Task: estimate the r2SCAN+rVV10 result for GeAsS (Pnna).
Answer: hole eff. mass (b direction) 1.0 m_0, m_h* along c 1.2 m_0 and effective hole mass parallel to a 1.6 m_0

Task: estimate the r2SCAN result for Sr2ZnAl (#11).
Answer: heat of formation -0.20 eV per atom